Simulation summary

1. ordered Mg₀.₅Zn₀.₅O in Pmc2₁, point defect Ir_Mg, chemically ordered alloy: DFT (r2SCAN) distance from the Ir atom to its nearest neighbour, O (charge 0) 2.07 Å, displacement of the Ir atom from the lattice site (charge 0) 0.39 Å
2. alpha-TeO₂ in P4₁2₁2, point defect Ir_Te: DFT (r2SCAN) distance from the Ir atom to its nearest neighbour, O (charge +2) 1.81 Å, displacement of the Ir atom from the lattice site (charge +2) 0.34 Å, distance from the Ir atom to its nearest neighbour, O (charge +1) 1.85 Å, displacement of the Ir atom from the lattice site (charge +1) 0.32 Å, distance from the Ir atom to its nearest neighbour, O (charge 0) 1.87 Å, displacement of the Ir atom from the lattice site (charge 0) 0.24 Å
3. MgAl₂O₄ spinel, point defect Ir_Al: DD-RSH-CAM (remark: this charge state isn't settled) distance from the Ir atom to its nearest neighbour, O (charge -2) 2.08 Å, displacement of the Ir atom from the lattice site (charge -2) 0.03 Å
4. tetragonal BaTiO3 in P4mm, Ir on Ba's site: DFT (r2SCAN) (remark: the perfect host is probably unstable at 0 K) distance from the Ir atom to its nearest neighbour, O (charge +5) 1.70 Å, displacement of the Ir atom from the lattice site (charge +5) 0.98 Å, distance from the Ir atom to its nearest neighbour, O (charge +4) 1.74 Å, displacement of the Ir atom from the lattice site (charge +4) 0.95 Å, distance from the Ir atom to its nearest neighbour, O (charge +3) 1.93 Å, displacement of the Ir atom from the lattice site (charge +3) 0.96 Å